Computed values

Task: estimate the Boltzmann equation in r2SCAN, with Te's mass set to 32 result for Ge(TeO3)2 in P21/c (temperature: 300, mass of: Te, mass: 32.0).
Answer: share of the lattice thermal conductivity that is tunnelling between modes at 300 K by the Boltzmann equation in r2SCAN, with one element's mass changed 3.12 %, share of the heat-carrying phonons' scattering that is by four-phonon collisions at 300 K by the Boltzmann equation in r2SCAN, with one element's mass changed 6.9 %, free path beyond which half of the heat is carried at 300 K by the Boltzmann equation in r2SCAN, with one element's mass changed 49.0 nm, lattice thermal conductivity along a at 300 K by the Boltzmann equation in r2SCAN, with one element's mass changed 12.17 W/(m K), lattice thermal conductivity along b at 300 K by the Boltzmann equation in r2SCAN, with one element's mass changed 5.83 W/(m K) and lattice thermal conductivity along c at 300 K by the Boltzmann equation in r2SCAN, with one element's mass changed 8.87 W/(m K)

Q: What does r2SCAN+rVV10 give for Ba4SbAsO in I4mm?
A: The volume is 34.6 Å³/atom.

Task: estimate the DFT (r2SCAN) result for Ba2IrO5 in Pnma.
Answer: formation energy -2.07 eV/atom

Task: estimate the r2SCAN+rVV10 result for Cu3GaTe4 in I-42m (temperature: 300).
Answer: share of the heat-carrying phonons' scattering that is by four-phonon collisions at 300 K by the Boltzmann equation in r2SCAN 19.8 % and free path beyond which half of the heat is carried at 300 K by the Boltzmann equation in r2SCAN 163.2 nm

Task: estimate the HSE06, of the electrons alone, at long wavelengths result for Sr4Cu2O7 in P21/c.
Answer: birefringence 0.078 and refractive index 2.181

Q: What does DFT (PBEsol) give for BaPd2Sn in Pmmn?
A: The shear modulus is 17 GPa and the Young's modulus is 47 GPa.

Q: What does DFT (r2SCAN) give for BaMgZn2 in Pnma?
A: The bulk modulus is 33 GPa.

Task: estimate the DFT (r2SCAN) result for Pr2Rh2Cu in C2/c.
Answer: bulk modulus 96 GPa

Q: What does r2SCAN+U give for TiWO4 in I41/amd?
A: The shear modulus is 125 GPa and the Young's modulus is 328 GPa.

Task: estimate the DFT (r2SCAN) result for MAX-phase V2GeC.
Answer: resistivity at 300 K of a square wire 8 nm wide in r2SCAN 43.0 μΩ cm

Task: estimate the anisotropic Eliashberg theory in r2SCAN result for Zr2CS MAX phase in P63/mmc.
Answer: superconducting temperature by anisotropic Eliashberg theory in r2SCAN, with any correction for spin-orbit coupling 0.0 K

Q: What does Boltzmann equation in r2SCAN give for Mn5CrO8 in C2/m (remark: without scattering by spins)?
A: The ratio of the best direction's lattice thermal conductivity to the worst's at 300 K by the Boltzmann equation in r2SCAN is 1.24, the lattice thermal conductivity in its worst direction at 300 K by the Boltzmann equation in r2SCAN is 10.56 W/(m K) and the mean lattice thermal conductivity in r2SCAN at 300 K is 11.98 W/(m K).